First-principles data

According to DFT (PBE), Ag substituting for Zn in ZnSiAs2 [R3m] (1 in 7) has a substitutional energy of 1.19 eV.
According to DFT (PBE), the (010) surface of PtPdSe4 [P21/c] (5.9 Å film) (remark: doubtful: it includes the strain energy of another functional's geometry) has a surface formation energy of 0.30 J m⁻².
According to PBE+D3(BJ), a neutral molybdenum-on-tungsten antisite (site 1 of 2) in Mo1 S8 W3 [No. 187] (48-atom supercell, referenced to the pure elements) has a defect formation enthalpy ΔHf of -0.20 eV.
At the r2SCAN meta-GGA level, a (001)-oriented cubic copper diselenide surface (9.1 Å slab) shows a D(E) averaged from about 0.2 eV below to about 0.2 eV above EF of 0.656 states/eV per atom.
According to DFT (PBE), a (010)-oriented Al2 Au2 Eu1 K1 surface [No. 8] (4.9 Å slab) (remark: doubtful) has a D(E) averaged from about 0.2 eV below to about 0.2 eV above EF of 0.754 states/eV per atom and a spin polarisation of the electronic states near the Fermi level of 33.85 %.
According to DFT (PBE), the (001) surface of Ta2NbC3 [Immm] (9.4 Å film) has an electron work function of 4.00 eV.
At the DFT (PBE) level, AgAlTe2 [Pm] shows a D(E) averaged from about 0.4 eV below to about 0.4 eV above EF of 0.453 states/eV per atom.
At the AM05 level, a lead-on-yttrium substitution in Ga2 In1 N4 Y1 [No. 82] (1-in-4 replacement) (remark: doubtful) shows a net μ_spin per cell of 0.373 μB and a highest spin moment of any atom of 0.052 μB.